Simulation summary

Formula & System & Functional & Remark & Result \\
\hline
RuCp(CO) adsorbed on Ru(0001) & - & r2SCAN+rVV10//rev-vdW-DF2 & the same calculation in rev-vdW-DF2 missed its lab check & E_form using solid Ru and CH4, H2O and H2 gases as references 6.34 eV \\
SiH3SiH2 adsorbed on the Mo(110) surface precovered with 5.3 × 10^14 Cl atoms/cm² & supercell area of 1.12 nm² & r2SCAN+rVV10//rev-vdW-DF2 & the same calculation in rev-vdW-DF2 missed its lab check on clean surfaces; the layer rearranges into a higher form than its reference, and a lower one may exist; an adsorbate has partly split; an adsorbed state may be short-lived & E_f (vs. SiH4(g), H2(g)) -2.19 eV; E_ads − E_ads(clean surface), positive if weaker 0.28 eV \\
N_O defect in a-In-Ga-Zn-O with a cation ratio of In:Ga:Zn = 1:1:2 & O site with d(O–Zn) = 1.98, 2.13 Å and d(O–In) = 2.11, 2.21 Å in the defect-free cell, ε_F at CBM, μ = ½E(N2) and ½E(O2) & hybrid DFT (HSE06) & a learned potential made the glass; not checked against measurements, and a related check on crystals missed; a single hole may be bound too weakly; one site in one model & E_f (q = 0) 4.74 eV \\
BC(ads) on TaSi2(10-12) with Si termination & - & r2SCAN+rVV10//rev-vdW-DF2 & the same calculation in rev-vdW-DF2 missed its lab check & formation energy w.r.t. BH3(g) + CH4(g) + H2(g) 0.57 eV \\
interstitial F in amorphous In-Ga-Zn oxide (In:Ga:Zn = 2:1:3) & at a site where it rests at charge -1 as a fluoride ion, with F bonded to Zn at 1.95 Å, Zn at 1.96 Å, In at 2.60 Å, Fermi level at the conduction band minimum, against ½F2 & hybrid DFT (HSE06) & a learned potential made the glass; not checked against measurements; one site in one model & E_f (q = -1) -2.87 eV \\
CH3CCH2 on Co/Si-terminated CoSi(100) & - & RPBE//rev-vdW-DF2 & the same calculation in rev-vdW-DF2 missed its lab check & E_f (vs. CH4(g), H2(g)) 2.97 eV \\
CH3CC on Al/Co-terminated CoAl(110) & - & optB88-vdW//rev-vdW-DF2 & the same calculation in rev-vdW-DF2 missed its lab check & E_f (vs. CH4(g), H2(g)) 2.81 eV \\
V_O near the a-HfO2/1L-WS2 interface & HfO2 (amorphous), 5.2 Å in from interface 1, site with hafnium coordination 4, μ_e at the valence band top of WS2 (monolayer), energy referred to O2 molecules & HSE06+D3(BJ) & one site in one model; includes a wider rearrangement of the stack; not converged with the cell's size; a lower structure may be missing; not checked against measurements & E_f (q = +2) 0.22 eV \\
atomic Ru adsorbed on Ru/Si-terminated CsCl-type RuSi(110) & - & rev-vdW-DF2 & this method missed its lab check & formation energy with respect to Ru(s) 1.86 eV \\
an O vacancy near the interface of amorphous SiO2 on amorphous InGaZnO4 (model 2) & 5.2 Å into the amorphous InGaZnO4 from interface 1, at a site bonded to 1 Ga + 1 In + 2 Zn, Fermi level at the VBM of amorphous InGaZnO4, against O2 molecules & DFT (r2SCAN) & one site in one model; not converged with the cell's size; not checked against measurements & E_f (q = +1) 2.64 eV \\
SiFCH3 adsorbed on Si-terminated MnP-type RhSi(011) (axes b < a < c) & - & RPBE//rev-vdW-DF2 & the same calculation in rev-vdW-DF2 missed its lab check & reaction energy of formation from gaseous CH4, SiH4, HF and H2 -1.29 eV \\
CCCHCHO/Cu(111) adsorption system & - & RPBE//rev-vdW-DF2 & the same calculation in rev-vdW-DF2 missed its lab check & formation energy w.r.t. CH4(g) + H2O(g) + H2(g) 8.01 eV \\